Calculated properties

HSE06//r2SCAN+rVV10 predicts that a single Pt adatom on monolayer h-BN (remark: the same calculation in r2SCAN+rVV10 missed its lab check on barriers) has an E_d (hopping, easiest direction) of 0.693 eV.

r2SCAN+rVV10 gives Nb/1T-SnS2 monolayer (single adatom) (remark: this method missed its lab check on barriers; a lower route may have been missed) an E_d (hopping, easiest direction) of 1.145 eV.

r2SCAN+rVV10 predicts that a single Co adatom on bare NiAl(110) (remark: this method missed its lab check on barriers) has an E_d (hopping, easiest direction) of 0.524 eV.

r2SCAN+rVV10 gives W on Ta(110)-supported pseudomorphic bilayer Nb (one adatom) (remark: not checked against measurements; the added element's arrangement is assumed) an E_d (hopping, easiest direction) of 0.514 eV.

r2SCAN+rVV10 predicts that an isolated Ag adatom on Cu(110) under 1.5% biaxial compressive strain (remark: not checked against measurements) has an E_d (hopping, easiest direction) of 0.287 eV, a second-lowest directional hopping barrier for surface diffusion of 1.002 eV and an exchange diffusion barrier with a surface atom of 0.383 eV.

RPBE predicts that a single Zn adatom on Mo(100) (remark: the same calculation in r2SCAN+rVV10 missed its lab check on barriers) has an E_d (hopping, easiest direction) of 0.586 eV, a second-lowest directional hopping barrier for surface diffusion of 0.635 eV and an exchange diffusion barrier with a surface atom of 1.256 eV.

DFT-PBEsol predicts that a single Mn adatom on Pt(111) under 3% of biaxial tension (remark: not checked against measurements) has an E_d (hopping, easiest direction) of 0.163 eV.

HSE06//r2SCAN+rVV10 gives an isolated Zn atom on Cl–Si(111) with one Cl bonded to every outermost Si atom (remark: the same calculation in r2SCAN+rVV10 missed its lab check on barriers; a barrier under about 0.01 eV isn't resolved) an E_d (hopping, easiest direction) of 0.008 eV.

r2SCAN+rVV10 gives Sb_1 on Rh(100) (remark: this method missed its lab check on barriers; the program warned about an electronic state) an E_d (hopping, easiest direction) of 1.065 eV and an exchange diffusion barrier with a surface atom of 1.601 eV.

r2SCAN+rVV10 gives a single W adatom on the Al_0.75Ru_0.25 top layer of Al(111) (remark: not checked against measurements; the adatom is metastable, as it's lower once it enters or rearranges the surface; the adatom is partly embedded, or the surface buckles under it; functionals disagree on its spin; the added element's arrangement is assumed) an E_d (hopping, easiest direction) of 2.624 eV.

rev-vdW-DF2 gives a single Nb adatom on clean TaC(100) (remark: the same calculation in r2SCAN+rVV10 missed its lab check on barriers) an E_d (hopping, easiest direction) of 0.176 eV.

r2SCAN+rVV10 gives a single Al adatom on Ru(0001) under 3% of biaxial compression (remark: not checked against measurements) an E_d (hopping, easiest direction) of 0.144 eV.

r2SCAN+rVV10 gives N_1 on Ir(100) (remark: this method missed its lab check on barriers) an E_d (hopping, easiest direction) of 0.218 eV.

DFT-PBEsol gives Au adatom on monolayer WS2, biaxial tensile strain ε = 3%, single-adatom limit (remark: the same calculation in r2SCAN+rVV10 missed its lab check on barriers) an E_d (hopping, easiest direction) of 0.011 eV.